{"formula": "[Zr(C5H8NO4)(OH)3(H2O)] in aqueous solution", "case": "distorted octahedral, singlet, ligand bound by 2 carboxyl O, protonated at amine N; ligand, in any protonation state: L-glutamate", "xc": "B3LYP-D4/C-PCM with no outer waters", "bond distance from zirconium to the nearest carboxyl oxygen of the ligand [Å]": 2.170, "longest bonded Zr–O(carboxy) distance [Å]": 2.200, "shortest zirconium–hydroxide bond length [Å]": 1.993, "longest Zr–OH bond [Å]": 2.052, "Zr–O(water) bond distance [Å]": 2.333}